{"formula": "rhombohedral Al4BAs3Bi2", "sg": "R3m", "xc": "DFT-PBEsol", "mean atomic volume [Å³/atom]": 24.3}